DFT results

Q: What does PBEsol+DMFT give for monoclinic Co3PdTe8 (C2/m)?
A: The largest lasting magnetic moment of any d shell in the paramagnetic regime is 0.078 μB, the maximum instantaneous local moment of a d shell is 1.321 μB and the ratio of the quasiparticle effective mass to the band mass is 1.106.

Q: What does PBEsol+DMFT give for monoclinic Pt2Pd2Fe5 (C2/m)?
A: The largest lasting magnetic moment of any d shell in the paramagnetic regime is 2.455 μB and the maximum instantaneous local moment of a d shell is 2.738 μB.

Task: estimate the PBEsol+DMFT result for monoclinic Pt6Mn5Ru (C2/m) (remark: not the ground state).
Answer: largest lasting magnetic moment of any d shell in the paramagnetic regime 3.685 μB and maximum instantaneous local moment of a d shell 3.830 μB

Q: What does PBEsol+DMFT give for trigonal W2MoS2Se2Te2 (P3m1)?
A: The largest lasting magnetic moment of any d shell in the paramagnetic regime is 0.000 μB, the maximum instantaneous local moment of a d shell is 1.760 μB and the ratio of the quasiparticle effective mass to the band mass is 1.012.

Task: estimate the PBEsol+DMFT result for FePtNi14 (Amm2).
Answer: largest lasting magnetic moment of any d shell in the paramagnetic regime 2.650 μB and maximum instantaneous local moment of a d shell 2.858 μB

Q: What does PBEsol+DMFT give for hexagonal LuCo3CuC (P6/mmm)?
A: The largest lasting magnetic moment of any d shell in the paramagnetic regime is 0.216 μB, the maximum instantaneous local moment of a d shell is 1.432 μB and the ratio of the quasiparticle effective mass to the band mass is 1.427.

Q: What does PBEsol+DMFT give for tetragonal FePt6In (P4/mmm)?
A: The largest lasting magnetic moment of any d shell in the paramagnetic regime is 2.900 μB and the maximum instantaneous local moment of a d shell is 3.038 μB.

Q: What does PBEsol+DMFT give for orthorhombic RuCoPtPd (Pmmm)?
A: The largest lasting magnetic moment of any d shell in the paramagnetic regime is 0.991 μB, the maximum instantaneous local moment of a d shell is 1.705 μB and the ratio of the quasiparticle effective mass to the band mass is 1.886.

Task: estimate the PBEsol+DMFT result for tetragonal NiZnC4N4 (P42/mcm) (at 3 GPa).
Answer: largest lasting magnetic moment of any d shell in the paramagnetic regime 0.050 μB and maximum instantaneous local moment of a d shell 0.916 μB

Q: What does PBEsol+DMFT give for tetragonal V4FeTe4 (I4/m)?
A: The largest lasting magnetic moment of any d shell in the paramagnetic regime is 1.871 μB and the maximum instantaneous local moment of a d shell is 2.282 μB.

Task: estimate the PBEsol+DMFT result for tetragonal Fe6CoSi (P4/mmm) (+0.5% biaxial strain in the (110) plane).
Answer: largest lasting magnetic moment of any d shell in the paramagnetic regime 2.110 μB and maximum instantaneous local moment of a d shell 2.466 μB

Q: What does PBEsol+DMFT give for hexagonal Hf3Ti3CoSeS (P-6) (-1.6% biaxial strain in the (0001) plane)?
A: The largest lasting magnetic moment of any d shell in the paramagnetic regime is 0.148 μB, the maximum instantaneous local moment of a d shell is 1.614 μB and the ratio of the quasiparticle effective mass to the band mass is 1.136.

Task: estimate the PBEsol+DMFT result for B2 TaRu (Pm-3m) (at 4.5 GPa).
Answer: largest lasting magnetic moment of any d shell in the paramagnetic regime 0.227 μB, maximum instantaneous local moment of a d shell 1.512 μB and ratio of the quasiparticle effective mass to the band mass 1.175

Q: What does PBEsol+DMFT give for L12 Fe3Pt?
A: The largest lasting magnetic moment of any d shell in the paramagnetic regime is 1.944 μB, the maximum instantaneous local moment of a d shell is 2.473 μB and the ratio of the quasiparticle effective mass to the band mass is 4.466.

Q: What does PBEsol+DMFT give for tetragonal LaCuV2O7Cl (P4/mmm) (on the lattice of LaCuTa2O7Cl)?
A: The largest lasting magnetic moment of any d shell in the paramagnetic regime is 0.920 μB and the maximum instantaneous local moment of a d shell is 1.460 μB.

Task: estimate the PBEsol+DMFT result for B2 TiAu (at 5 GPa).
Answer: largest lasting magnetic moment of any d shell in the paramagnetic regime 0.572 μB, maximum instantaneous local moment of a d shell 1.739 μB and ratio of the quasiparticle effective mass to the band mass 1.490

Task: estimate the PBEsol+DMFT result for rhombohedral TaNb3Mo3Al (R3).
Answer: largest lasting magnetic moment of any d shell in the paramagnetic regime 0.091 μB, maximum instantaneous local moment of a d shell 1.768 μB and ratio of the quasiparticle effective mass to the band mass 1.093

Q: What does PBEsol+DMFT give for monoclinic CuSiS2Se (C2/m)?
A: The largest lasting magnetic moment of any d shell in the paramagnetic regime is 0.085 μB, the maximum instantaneous local moment of a d shell is 0.462 μB and the ratio of the quasiparticle effective mass to the band mass is 1.056.

Q: What does PBEsol+DMFT give for Ru4CoAu4 (I4/mmm)?
A: The largest lasting magnetic moment of any d shell in the paramagnetic regime is 1.630 μB, the maximum instantaneous local moment of a d shell is 1.885 μB and the ratio of the quasiparticle effective mass to the band mass is 2.260.

Q: What does PBEsol+DMFT give for VSSe (Cm)?
A: The largest lasting magnetic moment of any d shell in the paramagnetic regime is 0.511 μB, the maximum instantaneous local moment of a d shell is 1.838 μB and the ratio of the quasiparticle effective mass to the band mass is 1.508.

Task: estimate the PBEsol+DMFT result for monoclinic TaMo3S7Se (Cm).
Answer: largest lasting magnetic moment of any d shell in the paramagnetic regime 0.118 μB, maximum instantaneous local moment of a d shell 1.740 μB and ratio of the quasiparticle effective mass to the band mass 1.049

Q: What does PBEsol+DMFT give for orthorhombic VSTe (I212121)?
A: The largest lasting magnetic moment of any d shell in the paramagnetic regime is 1.046 μB, the maximum instantaneous local moment of a d shell is 2.030 μB and the ratio of the quasiparticle effective mass to the band mass is 2.155.

Q: What does PBEsol+DMFT give for rhombohedral HfTa2VC3 (R3m)?
A: The largest lasting magnetic moment of any d shell in the paramagnetic regime is 0.356 μB, the maximum instantaneous local moment of a d shell is 1.843 μB and the ratio of the quasiparticle effective mass to the band mass is 1.155.

Q: What does PBEsol+DMFT give for monoclinic Rb2CaMn2Te4 (C2/m)?
A: The largest lasting magnetic moment of any d shell in the paramagnetic regime is 4.789 μB and the maximum instantaneous local moment of a d shell is 4.811 μB.